Calculated properties

Calculations on O4Se3Sm4 (Amm2) with DFT-r2SCAN yield a density ρ of 7.09 g/cm³ and a decomposition energy (negative if stable) of -13 meV/atom. Measurements on O4Se3Sm4 (phase not stated) find a density of 7.08 g/cm³ (directly measured density). With DFT-HSE06, we obtain for Sr3(BO3)2 (strontium orthoborate) (R-3c) a calculated Eg^dir of 6.45 eV.